Simulation summary

Formula; Symmetry; Case; Functional; Remark; Electron affinity χ [eV]; experiment
BiSbSe2Te; R3m; two-dimensional crystal, 3 ML; LDA; -; 5.1; -
InAl2N3; P3m1; (11-20) face, 4.9 Å thick; GGA-PBE; -; 4.2; -
wurtzite GaP; -; (11-20) face, 5.8 Å thick; MS2; -; 4.5; GaP (F-43m): electron affinity 4 eV (300 K)
cubic BSb; -; (110) face, 9.2 Å thick; GGA-PBEsol; -; 4.7; -
GaNbO4; I-4m2; (100) face, 3.8 Å thick; HSE06@PBE; -; 3.5; -
Sb4Se3S3; -; sheet; LDA; doubtful; 5.0; -
pyrite-type SnO2; Pa-3; (001) surface, 10.3 Å film; GGA-PBE; -; 6.8; SnO2 (P42/mnm): electron affinity 4.8 eV
rock-salt LiF; -; (110) face, 4.3 Å thick; HSE06@PBE; -; 1.0; LiF (Fm-3m): electron affinity 1 eV (nanostructure, 15 nm nanocrystalline film on Si(001), not epitaxial, (e)
ScGa2Al3N6; C2/m; (010) surface, 13.4 Å film; PBE0; -; 3.7; -
HfTeS; -; two-dimensional crystal; GGA-PBE; -; 4.8; -
GaAlSb2; R3m; (11-20) face, 8.7 Å thick; HSEsol; -; 3.9; -
RbBSe3; P2_1/c; (001) face, 11.9 Å thick; r²SCAN; -; 3.0; -